Computed values

- Au₄Rh (No. 87): DFT (r2SCAN) formation energy from the elements 0.10 eV atom⁻¹
- KTlCdCl6 (P312): r2SCAN+rVV10 ab-plane effective electron mass 1.0 mₑ, c-axis electron effective mass 0.89 mₑ